Simulation summary

Q: What does r²SCAN give for Sc₂Zr₅O₁₃ in R3 (remark: signs depend on the cell's orientation)?
A: The piezoelectric strain coefficient (d11) is 0.2 pC/N, the piezoelectric strain coefficient (d14) is 0.5 pC/N, the piezoelectric strain coefficient (d15) is 0.7 pC/N, the piezoelectric strain coefficient (d22) is 0.1 pC/N, the piezoelectric strain coefficient (d31) is -0.5 pC/N and the piezoelectric strain coefficient (d33) is 2.9 pC/N.